Computed values

Calculations on cinnabar HgTe (+1% (11-20) biaxial strain) with DFT-PBEsol yield a lowest zone-centre optic mode frequency (negative when imaginary) of 20.51 cm^-1.
Calculations on Pb2CdSnTe4 (P4mm) (-1.6% biaxial strain in the (110) plane) with DFT-PBEsol yield a lowest zone-centre optic mode frequency (negative when imaginary) of -32.11 cm^-1.
Calculations on Lu3YO (Pm-3m) (at 0.5 GPa) with DFT (LDA) yield a lowest zone-centre optic mode frequency (negative when imaginary) of 110.2 cm^-1.
Calculations on intermetallic Ta6WPt (I4/mmm) with DFT-r2SCAN yield a lowest zone-centre optic mode frequency (negative when imaginary) of 102.2 cm^-1.
Calculations on Na2ZnSnS4 (sodium zinc tin sulfide) (I-42m) with DFT-PBEsol yield a lowest zone-centre optic mode frequency (negative when imaginary) of 71.93 cm^-1, a mean electronic dielectric constant ε∞ of 4.730 and a directionally averaged long-wavelength refractive index of 2.175.
With PET-MAD-S 1.6 (machine-learned potential), we obtain for Ta3P5 (tantalum phosphide) (Cmcm) (+1.5% (010) biaxial strain) a lowest zone-centre optic mode frequency (negative when imaginary) of 41.19 cm^-1.
Calculations on IrPdO4 (iridium palladium oxide) (Cmmm) (+2.25% (001) biaxial strain, out-of-plane dimension fixed) with DFT-HSE06 yield a lowest zone-centre optic mode frequency (negative when imaginary) of 128.3 cm^-1.
With DFT-PBEsol, we obtain for YTiRuAg (P4mm) a lowest zone-centre optic mode frequency (negative when imaginary) of 94.44 cm^-1, a ρph(300 K) in the ab plane of 34.85 uOhm cm, an e-ph resistivity at 300 K (I ∥ c) of 41.24 uOhm cm, a total EPC strength λ of 0.525 and an electron mean free path at 300 K of 3.467 nm.
With r²SCAN+D3(BJ)-ATM, we obtain for Mg2Si2GeO8 (C2) a lowest zone-centre optic mode frequency (negative when imaginary) of 204.9 cm^-1, a mean electronic dielectric constant ε∞ of 3.051 and a directionally averaged long-wavelength refractive index of 1.747.
With DFT-r2SCAN, we obtain for ordered Sn1.5Ge1.5Pb (R3m) a lowest zone-centre optic mode frequency (negative when imaginary) of 27.01 cm^-1.
With DFT-PBEsol, we obtain for Ti4CN2O (P2/m) a lowest zone-centre optic mode frequency (negative when imaginary) of 221.5 cm^-1, a total EPC strength λ of 0.440 and an electron mean free path at 300 K of 5.870 nm.
With r²SCAN+rVV10, we obtain for Pb2SnCl6 (lead tin chloride) (R-3m) (using the Pb2SnBr6 cell parameters) (remark: doubtful: a control may not isolate what it is meant to, or may not be quite as described) a lowest zone-centre optic mode frequency (negative when imaginary) of -36.23 cm^-1.
With PET-OMat-S (machine-learned potential), we obtain for TiNiPd2 (P4/mmm) a lowest zone-centre optic mode frequency (negative when imaginary) of 122.0 cm^-1.
With SevenNet-l3i5 (machine-learned potential), we obtain for ZnNbF6 (zinc niobium fluoride) (P312) a lowest zone-centre optic mode frequency (negative when imaginary) of 86.83 cm^-1.
Calculations on ordered CsGaBr0.5Cl2.5 (P1) with DFT-PBEsol yield a lowest zone-centre optic mode frequency (negative when imaginary) of 32.07 cm^-1, a mean electronic dielectric constant ε∞ of 2.824 and a directionally averaged long-wavelength refractive index of 1.681.
Calculations on ZrTi2N3 (P4/mmm) with DFT-PBEsol yield a lowest zone-centre optic mode frequency (negative when imaginary) of 111.1 cm^-1.
Calculations on MoSiGe (P3_212) with BEEF-vdW yield a lowest zone-centre optic mode frequency (negative when imaginary) of 146.8 cm^-1.
Calculations on intermetallic Sr2Ag2Al (Immm) with PET-OMAD-S (machine-learned potential) yield a lowest zone-centre optic mode frequency (negative when imaginary) of 79.39 cm^-1.
Calculations on Ag2ZnSiS4 (Pmn21) (+2% biaxial strain in the (001) plane, other dimensions held) with DFT-r2SCAN yield a lowest zone-centre optic mode frequency (negative when imaginary) of 35.80 cm^-1, a mean electronic dielectric constant ε∞ of 5.716 and a directionally averaged long-wavelength refractive index of 2.391.
With DFT-PBEsol, we obtain for intermetallic RuRh2Pt (I-4m2) a lowest zone-centre optic mode frequency (negative when imaginary) of 165.8 cm^-1, a ρph(300 K) in the ab plane of 7.579 uOhm cm, an e-ph resistivity at 300 K (I ∥ c) of 9.216 uOhm cm, a total EPC strength λ of 0.391 and an electron mean free path at 300 K of 6.213 nm.
Calculations on AgZrSe2 (silver zirconium selenide) (P-3m1) with DFT-PBEsol yield a lowest zone-centre optic mode frequency (negative when imaginary) of 66.27 cm^-1.
With PET-MAD-S 1.6+D3(BJ) (machine-learned potential), we obtain for WSCl4 (P-1) a lowest zone-centre optic mode frequency (negative when imaginary) of 45.03 cm^-1.
With DFT-PBEsol, we obtain for Ga6P2AsSb3 (P3m1) (+3.6% strain along [0001], no Poisson relaxation) a lowest zone-centre optic mode frequency (negative when imaginary) of 32.83 cm^-1.
Calculations on Sc2S2Te (Immm) (+3% biaxial strain in the (100) plane) with DFT-r2SCAN yield a lowest zone-centre optic mode frequency (negative when imaginary) of 55.05 cm^-1, a mean electronic dielectric constant ε∞ of 8.496 and a directionally averaged long-wavelength refractive index of 2.915.
With DFT-PBEsol, we obtain for ZrPdSi2 (zirconium palladium silicide) (R-3m) a lowest zone-centre optic mode frequency (negative when imaginary) of 144.4 cm^-1, a ρph(300 K) in the ab plane of 26.20 uOhm cm, an e-ph resistivity at 300 K (I ∥ c) of 19.91 uOhm cm, a total EPC strength λ of 0.306 and an electron mean free path at 300 K of 10.66 nm.
Calculations on Na2YInO4 (P2/m) (on the lattice of Na2YBiO4) with DFT-r2SCAN yield a lowest zone-centre optic mode frequency (negative when imaginary) of 94.83 cm^-1, a mean electronic dielectric constant ε∞ of 3.602 and a directionally averaged long-wavelength refractive index of 1.898.
Calculations on Ag2BaSiSTe3 (Cm) with MACE-MPA-0 (machine-learned potential) yield a lowest zone-centre optic mode frequency (negative when imaginary) of 16.62 cm^-1.
With DFT-HSE06, we obtain for Cu2Ba2STeSe (Cm) (-1% (001) biaxial strain) a lowest zone-centre optic mode frequency (negative when imaginary) of 57.95 cm^-1.
With DFT-PBEsol, we obtain for intermetallic TiIrCoAl (F-43m) a lowest zone-centre optic mode frequency (negative when imaginary) of 187.1 cm^-1.
Calculations on intermetallic ZrIrPtAu (Pmmm) with DFT-r2SCAN yield a lowest zone-centre optic mode frequency (negative when imaginary) of 105.0 cm^-1.
With DFT-PBEsol, we obtain for PtLaSbO6 (P312) (+0.8% (0001) biaxial strain) a lowest zone-centre optic mode frequency (negative when imaginary) of 116.1 cm^-1, a mean electronic dielectric constant ε∞ of 5.035, a directionally averaged long-wavelength refractive index of 2.244 and an optical birefringence (extraordinary minus ordinary) of -0.256.
Calculations on In3GaAs3Sb (Pm) (-0.75% uniaxial strain along [001]) with PET-OMat-S (machine-learned potential) yield a lowest zone-centre optic mode frequency (negative when imaginary) of 32.74 cm^-1.